Simulation summary

At the rVV10 level, C3H6N8 (No. 2) (at 2 GPa) (remark: doubtful: the cell isn't fully relaxed; without LO-TO splitting) shows a highest phonon wavenumber at q = 0 (without LO–TO splitting) of 3368 1/cm.

At the PBEsol+D3 level, SiCl3 (No. 148) shows a direction-averaged hole mass mh (harmonic mean) of 2.260 m0.

At the r2SCAN+rVV10 level, CuInSn2O6 (No. 146) shows an average DOS within approximately ±0.2 eV of the Fermi level of 0.738 states/eV per atom.

At the WC level, C15 HfFe2 (Fd-3m) shows an average DOS within approximately ±0.2 eV of the Fermi level of 0.706 states/eV per atom, a spin polarisation near the Fermi level of -0.67 % and a largest single-site spin moment (m_max) of 1.903 Bohr magnetons.

According to AK13, C8H12N4 (No. 2) (uniaxial [001] strain of +2.4%) has a computed direct gap Eg,dir of 3.462 eV.

At the PBEsol level, NbW4Si3C8 (No. 156) shows a heat of formation of 0.33 eV/atom.

At the SevenNet-l3i5 (machine-learned potential) level, Fe2Ag3Ge (P63/mmc) shows an average volume per atom of 16.9 Å3/atom.

According to r2SCAN, Ru3Ir2Co2 (No. 166) has an average volume per atom of 13.1 Å3/atom.